Relaxed structures from a DFT study of these cases:
- interstitial C in Pd2Al3 (P-3m1)
- off-center C on Al's site in Pd2Al3 (P-3m1)
- C at a vacancy of Pd near Pd on Al's site in Pd2Al3 (P-3m1)
- off-center C on Pd's site in Pd2Al3 (P-3m1)
- the rearranged defect that replaces one Al with C in Pd2Al3 (P-3m1)

They can include metastable forms and reference structures, such as a clean host or a free molecule. Learned potentials proposed many of the starting structures, and made any amorphous part.

A periodic cell (Al107CPd72), relaxed in r2SCAN:
180
Lattice="0 0 -15.4877 12.6541 7.3058 -5.1626 0 -14.6116 -5.1626" pbc="T T T"
Al 10.521 -6.074 -23.962
Pd 4.213 -9.758 -21.461
Pd 6.318 -6.092 -21.459
Pd 10.539 -6.085 -21.458
Pd 8.434 -2.426 -21.459
Pd 10.557 1.231 -21.461
Al 4.209 -7.317 -20.643
Al 8.432 -7.305 -20.647
Al 10.542 -3.65 -20.647
Al 8.441 0.013 -20.643
Pd 0 -12.45 -19.855
Pd 10.782 6.225 -19.855
Pd 6.326 -8.527 -19.843
Pd 8.432 -4.868 -19.837
Pd 10.547 -1.215 -19.843
Al 0 -9.808 -18.839
Al 4.216 -9.744 -18.821
Al 2.103 -6.095 -18.822
Al 6.321 -6.088 -18.82
Al 10.543 -6.087 -18.824
Al 4.205 -2.428 -18.823
Al 8.432 -2.43 -18.82
Al 6.33 1.226 -18.822
Al 10.547 1.221 -18.821
Al 8.494 4.904 -18.839
Al 0 -12.183 -17.305
Al 2.104 -8.523 -17.32
Al 6.325 -8.52 -17.318
Al 4.201 -4.863 -17.314
Al 8.43 -4.867 -17.318
Al 6.312 -1.207 -17.314
Al 10.541 -1.217 -17.318
Al 8.433 2.439 -17.32
Al 10.551 6.092 -17.305
Pd 0 -9.752 -16.315
Pd 4.22 -9.731 -16.296
Pd 2.097 -6.075 -16.299
Pd 6.317 -6.077 -16.299
Pd 10.54 -6.085 -16.31
Pd 4.184 -2.416 -16.283
Pd 8.421 -2.433 -16.299
Pd 6.31 1.222 -16.299
Pd 10.538 1.211 -16.296
Pd 8.445 4.876 -16.315
Al 2.112 -10.956 -15.485
Al 0 -7.303 -15.495
Al 4.213 -7.293 -15.48
Al 8.431 -7.302 -15.496
Al 2.087 -3.614 -15.49
Al 6.313 -3.645 -15.473
Al 10.539 -3.65 -15.496
Al 4.173 0 -15.49
Al 8.422 -0.002 -15.48
Al 10.544 3.649 -15.485
Al 6.325 3.652 -15.495
Pd 0 -12.176 -14.676
Pd 2.107 -8.521 -14.681
Pd 6.328 -8.52 -14.674
Pd 0 -4.863 -14.661
Pd 4.2 -4.851 -14.677
Pd 8.433 -4.869 -14.679
Pd 6.301 -1.212 -14.677
Pd 10.542 -1.221 -14.674
Pd 1.872 -1.081 -14.692
C 0 0 -14.674
Pd 4.211 2.431 -14.661
Pd 8.433 2.436 -14.681
Pd 10.544 6.088 -14.676
Al 0 -9.737 -13.666
Al 4.222 -9.736 -13.657
Al 2.108 -6.085 -13.658
Al 6.324 -6.079 -13.66
Al 10.557 -6.095 -13.682
Al 4.16 -2.402 -13.676
Al 8.427 -2.437 -13.66
Al 6.323 1.217 -13.658
Al 10.542 1.212 -13.657
Al 8.433 4.869 -13.666
Al 0 -2.464 -13.637
Al 2.134 1.232 -13.637
Al 0 -12.173 -12.163
Al 2.113 -8.523 -12.155
Al 6.342 -8.513 -12.152
Al 4.221 -4.867 -12.157
Al 8.463 -4.886 -12.155
Al 6.325 -1.222 -12.157
Al 10.543 -1.236 -12.152
Al 8.437 2.432 -12.155
Al 10.542 6.087 -12.163
Al 0 -4.892 -12.141
Al 2.103 -1.214 -12.142
Al 4.237 2.446 -12.141
Pd 10.541 -6.086 -11.191
Pd 4.209 -2.43 -11.152
Pd 0 -9.736 -11.143
Pd 4.233 -9.738 -11.136
Pd 2.117 -6.094 -11.133
Pd 6.344 -6.084 -11.136
Pd 8.441 -2.452 -11.136
Pd 0 -2.442 -11.132
Pd 2.115 1.221 -11.132
Pd 6.336 1.214 -11.133
Pd 10.55 1.204 -11.136
Pd 8.432 4.868 -11.143
Al 2.115 -10.956 -10.333
Al 0 -7.31 -10.323
Al 4.232 -7.308 -10.318
Al 8.481 -7.306 -10.328
Al 2.11 -3.657 -10.322
Al 6.329 -3.654 -10.333
Al 10.568 -3.692 -10.328
Al 0 0 -10.313
Al 4.222 0.001 -10.322
Al 8.445 -0.011 -10.318
Al 10.545 3.646 -10.333
Al 6.331 3.655 -10.323
Pd 0 -12.174 -9.54
Pd 2.112 -8.526 -9.511
Pd 6.353 -8.517 -9.514
Pd 0 -4.875 -9.512
Pd 4.221 -4.87 -9.518
Pd 8.443 -4.874 -9.499
Pd 2.11 -1.218 -9.513
Pd 6.328 -1.221 -9.518
Pd 10.553 -1.243 -9.514
Pd 4.222 2.438 -9.512
Pd 8.44 2.434 -9.511
Pd 10.543 6.087 -9.54
Al 0 -9.756 -8.498
Al 4.227 -9.743 -8.497
Al 2.112 -6.094 -8.495
Al 6.331 -6.089 -8.496
Al 0 -2.438 -8.499
Al 4.221 -2.437 -8.503
Al 8.438 -2.438 -8.496
Al 2.111 1.219 -8.499
Al 6.333 1.218 -8.495
Al 10.551 1.21 -8.497
Al 8.449 4.878 -8.498
Al 0 -12.19 -7.017
Al 2.111 -8.541 -6.989
Al 6.329 -8.528 -6.995
Al 0 -4.878 -6.993
Al 4.217 -4.874 -6.993
Al 8.417 -4.86 -6.978
Al 2.112 -1.219 -7
Al 6.329 -1.215 -6.993
Al 10.55 -1.217 -6.995
Al 4.224 2.439 -6.993
Al 8.453 2.443 -6.989
Al 10.557 6.095 -7.017
Pd 0 -9.78 -5.958
Pd 2.104 -6.102 -5.974
Pd 0 -2.441 -5.985
Pd 4.223 -2.438 -5.981
Pd 2.114 1.22 -5.985
Pd 6.337 1.229 -5.974
Pd 8.47 4.89 -5.958
Al 2.086 -10.997 -5.165
Al 2.109 -3.659 -5.17
Al 6.324 -3.651 -5.16
Al 0 0 -5.187
Al 4.224 0.004 -5.17
Al 10.567 3.692 -5.165
Al 0 -7.322 -5.148
Al 6.341 3.661 -5.148
Pd 2.101 -8.549 -4.352
Pd 0 -4.874 -4.354
Pd 2.111 -1.219 -4.377
Pd 4.221 2.437 -4.354
Pd 8.454 2.455 -4.352
Pd 4.214 -4.871 -4.348
Pd 6.326 -1.214 -4.348
Al 0 -2.422 -3.357
Al 2.097 1.211 -3.357
Al 2.097 -1.211 -1.855
Al 0 -4.84 -1.83
Al 4.191 2.42 -1.83
Pd 0 -2.44 -0.866
Pd 2.113 1.22 -0.866

A periodic cell (Al107CPd72), relaxed in r2SCAN:
180
Lattice="0 0 -15.4877 12.6541 7.3058 -5.1626 0 -14.6116 -5.1626" pbc="T T T"
Al 10.559 -6.065 -23.952
Pd 4.211 -9.753 -21.461
Pd 6.328 -6.089 -21.466
Pd 8.439 -2.435 -21.466
Pd 10.55 1.23 -21.461
Pd 12.648 5.017 -21.452
Pd 10.545 -6.088 -21.443
Al 2.104 -10.975 -20.643
Al 8.433 -7.307 -20.647
Al 10.546 -3.65 -20.646
Al 10.542 3.667 -20.631
Pd 12.652 2.47 -19.853
Pd 6.322 -8.525 -19.839
Pd 8.434 -4.868 -19.835
Pd 10.55 -1.211 -19.84
Pd 10.589 6.113 -19.805
Al 0 -9.771 -18.829
Al 4.214 -9.741 -18.817
Al 2.107 -6.09 -18.819
Al 6.326 -6.087 -18.821
Al 10.545 -6.086 -18.817
Al 4.223 -2.443 -18.829
Al 8.436 -2.433 -18.822
Al 6.324 1.22 -18.819
Al 10.545 1.225 -18.824
Al 8.457 4.883 -18.82
Al 0.009 -12.193 -17.307
Al 2.106 -8.52 -17.317
Al 6.325 -8.521 -17.316
Al 4.215 -4.869 -17.319
Al 8.434 -4.869 -17.313
Al 6.324 -1.217 -17.318
Al 10.544 -1.216 -17.318
Al 8.429 2.438 -17.317
Al 10.555 6.094 -17.305
Pd 0 -9.743 -16.306
Pd 4.217 -9.735 -16.294
Pd 2.106 -6.076 -16.299
Pd 6.325 -6.084 -16.296
Pd 10.543 -6.088 -16.304
Pd 4.222 -2.436 -16.312
Pd 8.432 -2.435 -16.296
Pd 2.095 1.21 -16.303
Pd 6.313 1.218 -16.299
Pd 10.545 1.219 -16.303
Pd 8.437 4.871 -16.297
Al 2.11 -10.955 -15.484
Al 0.001 -7.295 -15.503
Al 4.212 -7.296 -15.486
Al 8.431 -7.307 -15.491
Al 6.326 -3.651 -15.482
Al 2.096 -3.624 -15.5
Al 10.543 -3.648 -15.492
Al 4.202 0.004 -15.48
Al 8.427 0.001 -15.493
Al 6.328 3.654 -15.492
Al 10.543 3.651 -15.484
Pd 0.002 -12.172 -14.67
Pd 2.102 -8.517 -14.676
Pd 6.321 -8.52 -14.675
Pd 4.211 -4.855 -14.676
Pd 8.441 -4.873 -14.668
Pd 12.645 -4.871 -14.672
Pd 2.112 -1.207 -14.655
Pd 6.315 -1.219 -14.675
Pd 10.541 -1.213 -14.68
Pd 4.232 2.443 -14.659
Pd 8.432 2.432 -14.676
Pd 10.543 6.087 -14.671
Al 0 -9.738 -13.659
Al 4.214 -9.74 -13.656
Al 2.107 -6.075 -13.663
Al 6.327 -6.082 -13.656
Al 10.546 -6.077 -13.675
Al 4.192 -2.42 -13.667
Al 8.433 -2.436 -13.657
Al 12.65 -2.427 -13.666
Al 2.097 1.211 -13.658
Al 6.325 1.214 -13.655
Al 10.545 1.217 -13.659
Al 8.433 4.869 -13.659
Al 0.027 -2.435 -13.627
Al 0 -12.176 -12.151
Al 2.109 -8.518 -12.155
Al 6.323 -8.522 -12.153
Al -0.001 -4.866 -12.153
Al 4.221 -4.868 -12.155
Al 6.328 -1.221 -12.154
Al 10.545 -1.221 -12.156
Al 8.437 2.432 -12.153
Al 10.544 6.088 -12.157
Al 8.47 -4.887 -12.143
Al 2.099 -1.201 -12.144
Al 4.21 2.431 -12.145
Pd 0 -9.741 -11.137
Pd 4.216 -9.741 -11.133
Pd 10.669 -6.167 -11.127
Pd 2.11 -6.086 -11.141
Pd 6.341 -6.09 -11.136
Pd 0 -2.436 -11.118
Pd 4.217 -2.434 -11.143
Pd 8.445 -2.444 -11.137
Pd 2.112 1.219 -11.121
Pd 6.331 1.214 -11.132
Pd 10.548 1.213 -11.133
Pd 8.433 4.869 -11.139
Al 2.107 -10.959 -10.322
Al 0.001 -7.305 -10.327
Al 4.224 -7.304 -10.329
Al 8.447 -7.316 -10.306
Al 2.112 -3.654 -10.321
Al 6.337 -3.658 -10.34
Al 10.564 -3.679 -10.337
Al 0.002 0.001 -10.303
Al 4.222 -0.001 -10.321
Al 8.441 -0.01 -10.324
Al 10.542 3.649 -10.328
Al 6.323 3.651 -10.331
Al 12.652 7.305 -10.333
Pd 2.112 -8.52 -9.516
Pd 6.334 -8.528 -9.514
Pd 0.001 -4.874 -9.51
Pd 4.226 -4.869 -9.515
Pd 8.465 -4.89 -9.528
Pd 2.114 -1.218 -9.507
Pd 6.329 -1.227 -9.514
Pd 10.555 -1.231 -9.514
Pd 4.222 2.437 -9.506
Pd 8.436 2.428 -9.513
Pd 10.541 6.086 -9.524
Al 4.219 -9.744 -8.494
Al 2.111 -6.09 -8.496
Al 6.333 -6.092 -8.499
Al 0.001 -2.436 -8.492
Al 4.221 -2.437 -8.497
Al 8.447 -2.443 -8.501
Al 2.113 1.22 -8.488
Al 6.326 1.213 -8.494
Al 10.55 1.214 -8.494
Al 8.406 4.853 -8.51
Al 0.046 -12.166 -6.991
Al 2.108 -8.527 -6.992
Al 6.326 -8.53 -6.992
Al 0.001 -4.873 -6.988
Al 4.219 -4.872 -6.993
Al 8.439 -4.873 -6.991
Al 2.109 -1.218 -6.988
Al 6.331 -1.22 -6.993
Al 10.548 -1.217 -6.992
Al 4.22 2.437 -6.985
Al 8.435 2.431 -6.99
Al 10.489 6.056 -7.041
Pd 0.001 -9.737 -5.987
Pd 2.107 -6.092 -5.971
Pd -0.001 -2.437 -5.979
Pd 4.218 -2.435 -5.974
Pd 2.109 1.218 -5.968
Pd 6.326 1.216 -5.971
Pd 8.442 4.874 -5.986
C 12.069 6.968 -5.766
Al 0.001 -7.308 -5.157
Al 4.214 -7.314 -5.167
Al 2.112 -3.657 -5.167
Al 6.329 -3.653 -5.164
Al 4.217 -0.001 -5.159
Al 8.441 0.004 -5.166
Al 6.328 3.653 -5.157
Pd 4.22 -4.877 -4.355
Pd 6.332 -1.217 -4.353
Pd 8.436 2.443 -4.351
Pd 0.011 -12.179 -4.33
Pd 2.102 -8.534 -4.35
Pd 0 -4.864 -4.343
Pd 2.104 -1.225 -4.347
Pd 4.215 2.434 -4.342
Al 0.01 -2.44 -3.35
Al 2.101 1.213 -3.334
Al 0.003 -4.833 -1.818
Al 2.141 -1.183 -1.828
Al 4.188 2.418 -1.814

A periodic cell (Al107CPd72), relaxed in r2SCAN:
180
Lattice="0 0 -15.4877 12.6541 7.3058 -5.1626 0 -14.6116 -5.1626" pbc="T T T"
Al 8.437 -9.734 -23.983
Al 10.528 -6.098 -23.972
Al 10.554 -8.511 -22.484
Pd 2.12 -13.379 -21.452
Pd 6.337 -6.083 -21.461
Pd 10.503 -6.112 -21.467
Pd 8.45 -2.433 -21.455
Pd 10.544 1.225 -21.458
Pd 12.645 4.87 -21.47
Pd 4.208 -9.747 -21.433
Pd 12.611 -2.267 -21.389
Al 6.343 -3.651 -20.651
Al 10.61 -3.669 -20.724
Al 8.452 -7.297 -20.648
Al 2.116 -10.955 -20.416
Pd 6.346 -8.513 -19.833
Pd 8.456 -4.856 -19.839
Pd 10.514 -1.195 -19.812
Al 10.609 -6.051 -18.858
Al 4.232 -9.733 -18.818
Al 8.447 -9.733 -18.823
Al 6.339 -6.083 -18.823
Al 2.117 -6.038 -18.826
Al 4.221 -2.427 -18.818
Al 8.446 -2.436 -18.819
Al 6.327 1.219 -18.822
Al 10.542 1.228 -18.815
Al 12.649 4.885 -18.816
Al 2.097 -13.288 -18.746
Al 0.086 -9.804 -18.746
C 1.214 -11.475 -18.624
Al 6.298 -8.54 -17.31
Al 10.543 -8.514 -17.327
Al 2.114 -8.393 -17.309
Al 4.225 -4.855 -17.313
Al 8.443 -4.877 -17.327
Al 6.339 -1.216 -17.318
Al 10.553 -1.219 -17.31
Al 8.446 2.44 -17.318
Al 1.771 -11.154 -16.701
Pd 4.11 -9.803 -16.326
Pd 6.314 -6.094 -16.304
Pd 10.549 -6.086 -16.321
Pd 2.115 -6.034 -16.289
Pd 4.214 -2.416 -16.293
Pd 8.436 -2.442 -16.295
Pd 6.36 1.209 -16.318
Pd 10.553 1.222 -16.294
Pd 8.446 4.877 -16.299
Al 0.019 -14.547 -15.562
Al 6.298 -10.963 -15.487
Al 4.2 -7.329 -15.487
Al 8.427 -7.311 -15.509
Al 12.65 -7.304 -15.493
Al 6.318 -3.655 -15.49
Al 10.544 -3.657 -15.493
Al 2.108 -3.611 -15.457
Al 4.224 0.014 -15.48
Al 8.447 -0.003 -15.494
Al 6.347 3.659 -15.497
Al 10.555 3.665 -15.488
Al 0.005 -7.251 -15.422
Pd 0.074 -12.134 -14.736
Pd 2.108 -8.525 -14.658
Pd 6.302 -8.538 -14.697
Pd 10.534 -8.528 -14.692
Pd 4.213 -4.87 -14.674
Pd 8.426 -4.878 -14.692
Pd 12.647 -4.874 -14.687
Pd 0.003 -4.844 -14.667
Pd 2.092 -1.172 -14.662
Pd 6.33 -1.22 -14.676
Pd 10.547 -1.22 -14.669
Pd 4.306 2.41 -14.687
Pd 8.453 2.439 -14.673
Pd 10.567 6.098 -14.676
Al 2.106 -13.374 -13.66
Al 0.016 -9.754 -13.66
Al 4.181 -9.763 -13.675
Al 8.42 -9.747 -13.669
Al 2.112 -6.115 -13.659
Al 6.314 -6.099 -13.669
Al 10.534 -6.094 -13.681
Al 4.212 -2.43 -13.656
Al 8.439 -2.443 -13.661
Al 6.374 1.2 -13.663
Al 10.554 1.216 -13.655
Al 0.014 -12.168 -12.19
Al 4.208 -12.172 -12.152
Al 2.107 -8.535 -12.152
Al 6.302 -8.538 -12.164
Al 10.516 -8.53 -12.17
Al 0.007 -4.86 -12.151
Al 4.214 -4.868 -12.156
Al 8.416 -4.892 -12.17
Al 2.121 -1.221 -12.152
Al 6.333 -1.224 -12.152
Al 8.453 2.434 -12.15
Al 10.545 -1.221 -12.147
Al 4.333 2.374 -12.146
Pd 10.498 -6.115 -11.181
Pd 2.104 -13.391 -11.133
Pd 0 -9.747 -11.133
Pd 4.211 -9.745 -11.128
Pd 8.418 -9.749 -11.145
Pd 2.11 -6.093 -11.135
Pd 6.311 -6.1 -11.145
Pd 0.009 -2.425 -11.13
Pd 4.224 -2.439 -11.133
Pd 8.431 -2.443 -11.145
Pd 2.233 1.096 -11.063
Pd 6.377 1.196 -11.127
Pd 10.56 1.205 -11.13
Pd 8.424 4.862 -11.141
Pd 12.648 4.874 -11.132
Al 10.514 -3.658 -10.385
Al 2.105 -10.961 -10.317
Al 6.317 -10.96 -10.319
Al 0.002 -7.309 -10.33
Al 4.212 -7.314 -10.319
Al 8.424 -7.313 -10.34
Al 2.111 -3.658 -10.325
Al 6.326 -3.658 -10.328
Al 4.268 -0.023 -10.259
Al 8.472 -0.022 -10.295
Al 10.539 3.647 -10.327
Pd 12.483 -4.969 -9.647
Pd 2.105 -8.527 -9.502
Pd 6.322 -8.526 -9.508
Pd 0.001 -4.872 -9.513
Pd 4.223 -4.877 -9.517
Pd 8.423 -4.875 -9.522
Pd 2.113 -1.255 -9.487
Pd 10.576 -1.255 -9.5
Pd 6.352 -1.228 -9.504
Pd 4.216 2.436 -9.496
Pd 8.434 2.431 -9.511
Al 2.103 -13.392 -8.493
Al -0.001 -9.747 -8.493
Al 4.216 -9.742 -8.479
Al 2.111 -6.089 -8.497
Al 6.334 -6.091 -8.496
Al 0.005 -2.427 -8.494
Al 4.226 -2.443 -8.49
Al 8.446 -2.447 -8.491
Al 6.305 1.234 -8.497
Al 10.547 1.21 -8.494
Al 12.649 4.877 -8.499
Al 0.016 -12.167 -7.015
Al 4.205 -12.166 -6.974
Al 2.112 -8.54 -6.974
Al 6.318 -8.529 -6.981
Al 0.007 -4.861 -6.993
Al 4.227 -4.864 -6.992
Al 8.451 -4.869 -6.996
Al 2.112 -1.21 -6.985
Al 6.339 -1.217 -6.989
Al 10.548 -1.206 -6.989
Al 8.436 2.43 -6.994
Al 12.651 2.443 -6.989
Pd 0.019 -9.739 -5.964
Pd 2.118 -6.055 -5.993
Pd 4.226 -2.43 -5.969
Pd 6.323 1.221 -5.973
Al 0.015 -7.307 -5.155
Al 4.234 -7.291 -5.172
Al 2.112 -3.642 -5.169
Al 4.216 0.004 -5.168
Al 8.433 0.004 -5.163
Al 10.54 3.655 -5.165
Al 12.635 7.281 -5.223
Pd 2.131 -8.435 -4.362
Pd 0 -4.867 -4.351
Pd 6.327 -1.216 -4.35
Pd 8.433 2.443 -4.354
Pd 10.535 6.079 -4.36
Pd 4.23 -4.858 -4.348
Pd 2.108 -1.215 -4.343
Pd 4.213 2.433 -4.34
Al 2.107 -1.216 -1.822

A periodic cell (Al107CPd72), relaxed in r2SCAN:
180
Lattice="0 0 -15.4877 12.6541 7.3058 -5.1626 0 -14.6116 -5.1626" pbc="T T T"
Al 12.643 -2.597 -23.928
Al 10.509 -8.372 -22.512
Pd 12.086 -5.199 -22.355
C 10.055 -6.371 -22.288
Pd 4.227 -9.736 -21.468
Pd 8.463 -9.679 -21.456
Pd 6.394 -6.096 -21.456
Pd 8.491 -2.521 -21.474
Pd 10.547 1.197 -21.466
Pd 12.647 -2.435 -21.43
Al 8.742 -7.129 -20.845
Al 12.522 -7.165 -20.71
Al 10.601 -3.838 -20.71
Al 8.451 -0.046 -20.67
Al 12.651 -0.025 -20.655
Al 6.338 -10.937 -20.649
Al 4.242 -7.307 -20.649
Pd 4.212 -12.162 -19.833
Pd 6.369 -8.499 -19.844
Pd 8.41 -4.832 -19.776
Pd 10.545 -1.253 -19.833
Pd 12.647 2.428 -19.837
Al 1.964 -13.323 -18.765
Al 4.248 -9.724 -18.825
Al 8.441 -9.726 -18.821
Al 2.118 -6.106 -18.82
Al 6.343 -6.091 -18.821
Al 10.551 -6.085 -18.825
Al 4.226 -2.444 -18.821
Al 8.445 -2.423 -18.815
Al 6.337 1.209 -18.82
Al 10.544 1.192 -18.823
Al 8.45 4.863 -18.824
Al 12.633 4.889 -18.824
Al 4.187 -12.191 -17.317
Al 2.081 -8.544 -17.317
Al 6.335 -8.519 -17.32
Al 10.547 -8.504 -17.294
Al 4.214 -4.873 -17.316
Al 8.454 -4.879 -17.294
Al 12.65 -4.873 -17.27
Al 6.323 -1.212 -17.315
Al 10.55 -1.221 -17.311
Al 8.437 2.462 -17.312
Al 12.647 2.475 -17.315
Pd 4.216 -9.742 -16.3
Pd 2.103 -6.092 -16.297
Pd 6.321 -6.088 -16.297
Pd 10.544 -6.089 -16.278
Pd 0.008 -2.455 -16.311
Pd 4.218 -2.432 -16.297
Pd 8.436 -2.429 -16.294
Pd 2.116 1.212 -16.291
Pd 6.324 1.225 -16.297
Pd 10.544 1.226 -16.299
Pd 12.607 4.961 -16.311
Al 2.079 -10.976 -15.58
Al 4.211 -7.311 -15.493
Al 8.433 -7.307 -15.483
Al 2.106 -3.653 -15.479
Al 6.32 -3.648 -15.48
Al 10.546 -3.648 -15.478
Al 4.208 0.013 -15.455
Al 8.435 0.009 -15.492
Al 12.652 0.016 -15.489
Al 10.541 3.664 -15.506
Pd 4.213 -12.171 -14.669
Pd 2.111 -8.531 -14.669
Pd 6.325 -8.525 -14.674
Pd 4.212 -4.872 -14.678
Pd 8.422 -4.864 -14.677
Pd 2.096 -1.211 -14.674
Pd 6.324 -1.209 -14.678
Pd 10.543 -1.207 -14.668
Pd 8.432 2.446 -14.68
Pd 12.649 2.458 -14.683
Pd 10.565 6.046 -14.613
Pd 0.045 -12.151 -14.548
Al 4.208 -9.747 -13.659
Al 2.095 -6.096 -13.658
Al 6.316 -6.091 -13.662
Al 10.535 -6.094 -13.68
Al 4.201 -2.426 -13.659
Al 8.432 -2.425 -13.661
Al 6.316 1.235 -13.658
Al 10.541 1.23 -13.659
Al 2.112 -13.389 -13.632
Al 0.006 -9.741 -13.632
Al 6.313 -8.532 -12.155
Al 4.201 -4.862 -12.156
Al 8.414 -4.863 -12.177
Al 12.651 -4.872 -12.163
Al 2.089 -1.182 -12.154
Al 6.314 -1.208 -12.156
Al 8.432 2.433 -12.154
Al 2.11 -8.517 -12.146
Al 10.547 -1.209 -12.149
Pd 10.511 -6.108 -11.193
Pd 0.002 -9.727 -11.11
Pd 4.215 -9.743 -11.131
Pd 2.104 -6.073 -11.135
Pd 6.306 -6.088 -11.143
Pd 4.201 -2.424 -11.141
Pd 8.423 -2.419 -11.149
Pd 12.652 -2.427 -11.129
Pd 2.106 1.212 -11.105
Pd 6.321 1.214 -11.134
Pd 10.548 1.216 -11.134
Pd 8.433 4.866 -11.135
Al 8.417 -7.317 -10.377
Al 10.528 -3.651 -10.366
Al 2.113 -10.957 -10.306
Al 4.212 -7.3 -10.317
Al 2.077 -3.617 -10.345
Al 6.305 -3.643 -10.344
Al 4.195 0.01 -10.33
Al 8.434 -0.003 -10.316
Al 6.318 3.649 -10.331
Al 10.546 3.644 -10.318
Pd 8.403 -4.855 -9.572
Pd 12.635 -4.881 -9.61
Pd 0.006 -12.173 -9.502
Pd 2.109 -8.513 -9.507
Pd 6.332 -8.521 -9.51
Pd 4.202 -4.856 -9.513
Pd 2.078 -1.199 -9.508
Pd 6.317 -1.22 -9.512
Pd 10.545 -1.232 -9.512
Pd 8.431 2.431 -9.515
Pd 10.544 6.073 -9.515
Al 10.542 -6.09 -8.663
Al 0.002 -9.734 -8.483
Al 4.226 -9.736 -8.493
Al 2.107 -6.075 -8.495
Al 6.327 -6.073 -8.499
Al 8.442 -2.463 -8.499
Al 0.015 -2.434 -8.49
Al 4.195 -2.423 -8.498
Al 6.314 1.209 -8.495
Al 10.545 1.198 -8.497
Al 8.427 4.862 -8.5
Al 2.111 -8.52 -6.984
Al 6.354 -8.508 -6.988
Al 8.549 -4.977 -7.024
Al 0.003 -4.877 -6.99
Al 4.241 -4.883 -6.987
Al 10.566 -1.253 -6.991
Al 2.108 -1.212 -6.986
Al 6.358 -1.243 -6.99
Al 4.225 2.433 -6.983
Al 8.435 2.417 -6.994
Al 10.541 6.066 -7.015
Pd 2.114 -6.095 -5.972
Pd 0.005 -2.438 -5.969
Pd 4.224 -2.441 -5.974
Pd 6.338 1.206 -5.972
Pd 8.426 4.852 -5.98
Pd 2.123 1.212 -5.947
Al 2.108 -10.959 -5.162
Al 2.116 -3.659 -5.166
Al 6.334 -3.662 -5.181
Al 0.004 -0.002 -5.153
Al 4.231 -0.009 -5.164
Al 6.329 3.645 -5.154
Al 10.543 3.629 -5.182
Al 12.647 7.29 -5.204
Al 0.006 -7.321 -5.13
Pd 0.006 -4.877 -4.353
Pd 4.225 -4.88 -4.355
Pd 6.344 -1.233 -4.357
Pd 8.44 2.414 -4.351
Pd 10.542 6.052 -4.41
Pd 2.119 -8.536 -4.345
Pd 2.118 -1.225 -4.343
Pd 4.227 2.43 -4.345
Al 0.006 -2.444 -3.336
Al 2.117 1.216 -3.32
Al 0.002 -4.886 -1.831
Al 2.117 -1.22 -1.824
Al 4.222 2.435 -1.821
